Simulation summary

According to GLLB-SC, tetragonal AlGaIn2P4 (P-4m2) ((001) in-plane biaxial strain of -1%) has a direction-averaged hole mass mh (harmonic mean) of 0.260 m_e.
At the LAK level, tetragonal SnZrBa2O6 (P4/mmm) ((110) in-plane biaxial strain of +3.6%) shows a direction-averaged hole mass mh (harmonic mean) of 1.354 m_e, an energy relative to the unstrained structure of 33.18 meV atom⁻¹ and a half-trace of the in-plane stress tensor (compression negative) of 9.698 GPa.
According to LDA, Sr2TiSnO6 (P4mm) (+2.25% biaxial strain in the (001) plane) (remark: doubtful) has a direction-averaged hole mass mh (harmonic mean) of 1.103 m_e.
At the PBE level, AlGa3P4 (P-43m) shows a direction-averaged hole mass mh (harmonic mean) of 0.236 m_e.
At the rSCAN level, tetragonal MoWO6 (P4mm) (remark: doubtful) shows a direction-averaged hole mass mh (harmonic mean) of 1.621 m_e.
At the GLLB-SC level, trigonal Al3PAs2 (P3m1) (strained +3% in shear between [11-20] and [0001]) shows a direction-averaged hole mass mh (harmonic mean) of 0.315 m_e.
According to PBE, trigonal Cr2AgK3O8 (P-3m1) (strained +1.12% in shear between [0001] and [1-100]) (remark: doubtful: the cell may not be fully relaxed) has a direction-averaged hole mass mh (harmonic mean) of 5.601 m_e, an energy relative to the unstrained structure of 0.054 meV atom⁻¹ and a shearing stress of 0.095 GPa.
According to LDA, hexagonal Sc2BN3 (P6_3mc) has a direction-averaged hole mass mh (harmonic mean) of 4.303 m_e.
According to revPBE, cubic SrTiO3 (Pm-3m) (at 4 GPa) (remark: doubtful) has a direction-averaged hole mass mh (harmonic mean) of 1.194 m_e.
At the PBE level, orthorhombic SnSiO4 (Imm2) (remark: doubtful) shows a direction-averaged hole mass mh (harmonic mean) of 2.732 m_e.
According to RPBE, monoclinic ZrHfSrBaO6 (P2/m) (external pressure of 8 GPa) has a direction-averaged hole mass mh (harmonic mean) of 1.509 m_e.
According to PBEsol, hexagonal MoWO4 (P-6m2) has a direction-averaged hole mass mh (harmonic mean) of 0.485 m_e.